compound, case, method, remark, result
bare Cu(111), "reaction HfCp2Me2 → HfC11H13* + CH3* (HfCp2Me2 = bis(cyclopentadienyl)dimethylhafnium) at a full inhibitor layer of pyridine (bound by pyridine → C5H4N* + ½ H2; 4.7 per nm²), 1.48 nm² cell, gas at 10 Pa", transition-state theory on r2SCAN+rVV10, "not checked against measurements; a structure isn't fully relaxed; a surface atom is drawn up, over an unknown barrier; from a constrained structure, not a true saddle; the inhibitors move aside, over an unknown barrier; with estimated vibrations", "Arrhenius activation energy of the surface reaction starting from the adsorbed state at 250 °C 5.15 eV; log10(ν / s⁻¹) of the reaction out of the adsorbed state at 250 °C 12.0; log10 k_fwd (k_fwd in s⁻¹, adsorbed reactant) at 250 °C -37.5; base-10 logarithm of the reactive sticking coefficient, 250 °C -50.5"
amorphous SiO2 with 4.1 OH per nm², "reaction C10H23Si* + H2 → C10H24Si + H* at a full inhibitor layer of (dimethylamino)dimethyl(octyl)silane (bound by SiMe2(nOct)(NMe2) + H* → SiC10H23* + C2H7N; 2.8 per nm²), 1.45 nm² cell", optB88-vdW//r2SCAN+rVV10, r2SCAN+rVV10 missed its lab check on layers' densities and losses; one patch of a glass that a learned potential made; the reference surface relaxed to a lower form; the slab has a lower form, energy change of reaction from isolated reactants to adsorbed products 0.93 eV; net reaction energy with reactants and products at infinite separation 2.49 eV; product desorption energy 1.55 eV
pristine TiN(100), "reaction Mo(CO)6 → Mo(CO)5* + CO* at a full inhibitor layer of trimethoxy(phenyl)silane (bound by SiPh(OMe)3 → SiC8H11O2* + CH3O*; 1.1 per nm²), 10 Pa gas pressure, 1.78 nm² cell", transition-state theory on rev-vdW-DF2//r2SCAN+rVV10, "not checked against measurements; from a constrained structure, not a true saddle; with estimated vibrations", "log10 k_fwd (k_fwd in s⁻¹, adsorbed reactant) at 250 °C 13.0; log10(k_−1/s⁻¹) for the reverse step at 250 °C 8.3; log10 of the forward rate per site in s⁻¹ at 250 °C, ignoring the reverse reaction 4.1"
"β-Si3N4(0001) with 6.0 OH and 6.0 NH per nm², carrying the product of O-H* + RuCpEt(CO)2 → O-Ru(C5H5)(CO)2* + C2H6", "reaction Ru(C5H5)(CO)2* + H2 → RuH(C5H5)(CO)2* + H* (with that H on an atom that held the fragment), 10 Pa gas pressure, 1.50 nm² cell", transition-state theory on optB88-vdW//r2SCAN+rVV10, "not checked against measurements; a product has no bond to the surface, and might desorb; other bonds change too; the slab has a lower form", log10(k_−1/s⁻¹) for the reverse step at 250 °C -3.4
clean ruthenium (0001) surface, "reaction [C6H5N]H* + NiCp2 → [C6H5N]Ni(C5H5)* + CpH (NiCp2 = bis(cyclopentadienyl)nickel) at a full inhibitor layer of aniline (bound by aniline → C6H6N* + ½ H2; 1.9 per nm²), less one molecule per cell,, 10 Pa gas pressure, 1.57 nm² cell", transition-state theory on r2SCAN+rVV10, not checked against measurements; a higher saddle may lie on the way; a spectator ligand has slipped on or left its metal; with estimated vibrations, "log10(ν / s⁻¹) of the reaction out of the adsorbed state at 250 °C 13.1; log10 k_fwd (k_fwd in s⁻¹, adsorbed reactant) at 250 °C -11.4"
non-crystalline HfO2 with 6.7 surface OH groups per square nanometer, "tetrakis(dimethylamido)hafnium adsorbed on a full inhibitor layer of phenylphosphonic acid (bound by PhPO3H2 + OH* → PC6H5O3* + H* + H2O; 3.3 per nm²), lateral cell area: 1.19 nm²", rev-vdW-DF2//r2SCAN+rVV10, not checked against measurements; one patch of a glass that a learned potential made, ΔE_ads for the molecularly adsorbed state (negative = stable) -0.83 eV
bare W(110), "MoF6 adsorbed on a full inhibitor layer of aniline (bound by aniline → C6H6N* + ½ H2; 2.7 per nm²), 1.48 nm² cell", r2SCAN+rVV10, -, "smallest separation between an F atom of the molecule and an H atom of an inhibitor 2.01 angstrom; closest approach of the molecule's F to any surface W atom 2.30 angstrom; vertical position of the precursor's Mo atom relative to the topmost non-hydrogen atom of the unperturbed layer, positive above -0.6 angstrom; q_Bader of the adsorbed molecule -1.47 e"
bare Mo(110), "reaction C9H13O3Si* + H2 → SiPh(OMe)3 + H* at a full inhibitor layer of trimethoxy(phenyl)silane (bound by SiPh(OMe)3 → SiC9H13O3* + ½ H2; 1.3 per nm²), 1.54 nm² cell", r2SCAN+rVV10, this method missed its lab check on layers' densities and losses, energy change of reaction from isolated reactants to adsorbed products -0.96 eV; net reaction energy with reactants and products at infinite separation 3.21 eV; product desorption energy 4.17 eV
uncovered NiAl(110) vs. amorphous Si3N4 functionalized with NH2 at 4.3/nm² and NH at 4.3/nm², "initial uptake of MoF6 with no inhibitor, 10 Pa precursor partial pressure", transition-state theory on optB88-vdW//r2SCAN+rVV10 (no better than guessing on published processes), "r2SCAN+rVV10 missed its lab check on sticking probabilities; first steps on ideal surfaces, not a film's selectivity; one patch of a glass that a learned potential made; the slab has a lower form; this approach missed its lab check on selectivity; uptake on NiAl(110) may be too high", "log₁₀ of the uptake selectivity ratio, NiAl(110) over Si3N4, at 250 °C 0.5; log₁₀ of the uptake selectivity ratio, NiAl(110) over Si3N4, at 400 °C 1.8"
wurtzite CoO(0001) with 5.7 bridging OH per nm² (a model of cobalt's native oxide), "bis(ethylcyclopentadienyl)ruthenium adsorbed on a full inhibitor layer of butylphosphonic acid (bound by BuPO3H2 → PC4H10O3* + H*; 2.8 per nm²), 1.40 nm² cell", transition-state theory on r2SCAN+rVV10, not checked against measurements; with estimated vibrations, activation energy for molecular desorption from the Arrhenius equation at 250 °C 0.87 eV; log10(ν_des / s⁻¹) for desorption of the intact molecule at 250 °C 18.2; log10 of the molecular desorption rate constant in s⁻¹ at 150 °C 7.8; log10 of the molecular desorption rate constant in s⁻¹ at 250 °C 9.8; log10 of the molecular desorption rate constant in s⁻¹ at 350 °C 11.2
amorphous Ta2O5 (4.7 OH per nm²) that has undergone O-H* + MoOF4 → O-MoOF3* + HF, "H2 adsorbed, lateral cell area: 1.27 nm²", r2SCAN+rVV10, not checked against measurements; one patch of a glass that a learned potential made; the precursor's own reaction is doubtful; the slab has a lower form, ΔE_ads for the molecularly adsorbed state (negative = stable) -0.06 eV